Calculated properties

crystal, space group, case, theory, remark, result
fluorite calcium fluoride, -, "complex formed by a Ca monovacancy and H at an interstitial site (V_{Ca}–H_{i}), ground-state configuration in each charge state", HSE06, the supercell may bias an open shell's anisotropy; not checked against measurements, "defect level E(0/-1) − Ev, hydrostatic strain with ΔV/V₀ = -1.5% 1.509 eV; defect level E(0/-1) − Ev, hydrostatic strain with ΔV/V₀ = +1.5% 1.438 eV; (0/-1) transition level above the valence band maximum under -2% biaxial (001) in-plane strain, for the lowest-energy orientation 1.542 eV; (0/-1) transition level above the valence band maximum under +2% biaxial (001) in-plane strain, for the lowest-energy orientation 1.390 eV; thermodynamic transition level (0/-1) relative to the valence band maximum, uniaxial stress along [110] giving -1% strain, energetically preferred orientation 1.483 eV; thermodynamic transition level (0/-1) relative to the valence band maximum, uniaxial stress along [110] giving +1% strain, energetically preferred orientation 1.460 eV"
N2H4 adsorbed on the (110) face of molybdenum already covered with 2.3 cyclopentadienyl ligands per square nanometer, -, 1.75 nm² surface supercell, RPBE//rev-vdW-DF2, the same calculation in rev-vdW-DF2 missed its lab check on clean surfaces, "adsorption energy, with more negative values meaning stronger binding -0.16 eV"
Ca-substituted polar orthorhombic HfO2 with Ca on 3.12% of cation sites and 1.56% of the O sites vacant to compensate it, -, "(111) film, in-plane biaxial strain +2%, a single quasi-random Hf31CaO63 configuration", PBEsol, not checked against measurements, unit-cell parameter a 5.278 Å; lattice parameter b 5.064 Å; lattice parameter c 5.091 Å
ZB gallium arsenide, -, "Si at the As position (Si_{As}), charge -1, Td symmetry, local vibrational mode: the only one, 3-fold degenerate", r2SCAN, -, fractional contribution of the defect's silicon atom to the kinetic energy of the mode 0.79; kinetic energy fraction of the mode localised on the largest contributor of the 4 Ga neighbours at 2.37 Å from the defect Si 0.05; fraction of the mode's kinetic energy on a Ga atom 2.37 Å from the defect's Si atom (2nd largest fraction among 4 such atoms) 0.05; mode KE fraction on one Ga at 2.37 Å from defect Si (3rd highest of 4 values) 0.05; fraction of the mode's kinetic energy on a Ga atom 2.37 Å from the defect's Si atom (4th largest fraction among 4 such atoms) 0.05
aluminum nitride (AlN), P6_3mc, "I2 stacking fault on (0001), biaxially compressed by 2% in the plane", HSE06 on r²SCAN geometries, not checked against measurements, fault energy per unit area 174 mJ/m²
dimolybdenum nitride (Mo2N), I4_1/amd, -, RPBE, not checked against measurements; the lattice has imaginary phonons at 295 K in one or more functionals, areal ballistic conductance for transport normal to the (001) plane 0.878 ×10¹⁵ S/m²; areal ballistic conductance for transport normal to the (100) plane 0.952 ×10¹⁵ S/m²; areal ballistic conductance for transport normal to the (110) plane 0.946 ×10¹⁵ S/m²; areal ballistic conductance for transport normal to the (101) plane 0.947 ×10¹⁵ S/m²; areal ballistic conductance for transport normal to the (111) plane 0.949 ×10¹⁵ S/m²; average Sharvin conductance per unit area over all plane orientations 0.939 ×10¹⁵ S/m²
aqueous [Cu(C2F3O2)(H2O)5]⁺, -, "octahedral, doublet, ligand bound by 1 carboxyl O; ligand, in any protonation state: trifluoroacetate", B3LYP-D4/C-PCM with no outer waters, -, copper–carboxyl oxygen bond length 1.986 Å; shortest Cu–Ow bond distance 2.021 Å; longest Cu–O(H2O) bond 2.350 Å
aqueous cleavage of the Si-As bond of SiH2(OH)-AsH2 (a cluster model of arsenic-doped silicon) by HF2⁻, -, "explicit solvation by 3 further H2O, 1 mol dm⁻³ etchant, by an associative mechanism", ωB97M-V/C-PCM//B3LYP-D4, this method missed its lab check, activation free energy at 25 °C (largest rise from the reactants or any earlier minimum) 48.0 kJ mol⁻¹; log10 of the reaction rate per bond in 1/s from the Eyring equation at 25 °C with 1 M etchant 4.4
a-InGaZnO (In:Ga:Zn = 4:2:3), -, "O atom (bonded to 1 In, 1 Ga and 1 Zn; 3.49 Å from the defect) at interstitial H (charge -1; as H on metal; nearest metals In at 1.8 Å, Zn at 1.8 Å, Ga at 2.8 Å, In at 2.9 Å and Zn at 3.0 Å)", r2SCAN, "not checked against measurements; a learned potential made the glass; usually not the lowest form at this charge; without the cell's charged background, about 0.2 eV higher per unit of positive charge; with the core hole its sign may differ", "initial-state contribution to the O 1s binding energy shift from the average over O atoms in the defect-free film -0.05 eV; O 1s binding energy shift in the initial-state approximation, relative to the same atom without the defect -0.05 eV"
P63mc 4H-SiC with 6.25% Ge occupancy of the C sublattice (3.0×10²¹ cm⁻³), -, "ordered array of neutral impurities on hexagonal (h) sites, 4 nearest-neighbor Si, pure host's r2SCAN lattice, local symmetry 3m, spin-orbit coupling neglected", r2SCAN, "not checked against measurements; another form is close in energy, and other methods may prefer it; the valence band edge is ill-defined", calculated mean energy of the Ge p level in the gap (above the valence band edge) 1.00 eV; calculated bottom of the Ge p level in the gap (above the valence band edge) 0.79 eV; calculated top of the Ge p level in the gap (above the valence band edge) 1.50 eV; occupied fraction of the Ge p-like level inside the energy gap 100 %; share on Ge of the Ge p level in the gap 35 %
hydroxylated monoclinic ZrO2(-111) surface (4.5 bridging OH/nm²), -, "intact adsorbed MoO2Cl2, coverage 0.75 × 10¹⁴ cm⁻²", r²SCAN on r²SCAN+rVV10 geometries, a bond of the surface opens, ΔE_vac relative to the adsorbate-free surface 0.66 eV
the gas-phase dissociative ionization e⁻ + MoCl3(NEt2) → MoCl3 + NEt2⁺ (rearranged) + 2 e⁻, -, -, r²SCAN-D4//ωB97X-D3(BJ), not checked against measurements, thermochemical threshold Eth(0 K) 8.15 eV
Cu, Fm-3m, "cleavage through a sheet of La on Cu sites in the (111) plane, 4.52 La per nm² or 1 per 4 primitive cells of the plane, neutral cell, cut between atomic planes 2.06 Å apart, with La in the crystal before cleaving", r2SCAN, the guests by themselves already part the crystal, partial charge on lanthanum from Bader analysis 1.52 e; shortest lanthanum-copper distance 3.009 Å; expansion perpendicular to the sheet 2.17 Å
zinc blende AlN with Zn on 8.33% of the cation sites and Zr on 8.33% of the cation sites, -, "stress-free, one quasi-random Al40Zn4Zr4N48 cell", r²SCAN+rVV10, not checked against measurements, unit-cell parameter a 4.434 Å
boron adatom on free-standing monolayer hexagonal BN, -, -, HSE06, not checked against measurements, "neutral defect formation energy (α-boron reference) 5.74 eV; energy of formation when neutral, boron-rich environment 5.74 eV; energy of formation when neutral, nitrogen-rich environment 8.41 eV"
CsCl-type RuSi(110) slab with one Ta-for-Si substitution 2.1 Å below its Ru/Si-terminated surface, -, -, r²SCAN+rVV10 on rescaled rev-vdW-DF2 geometries, the same calculation in rev-vdW-DF2 missed its lab check on pure metals, reaction energy ΔE for host + Ta(s) → Ta-substituted host + Si(s) 0.07 eV; segregation energy relative to the equivalent site 4.2 Å below the surface (negative if this site is favored) -0.36 eV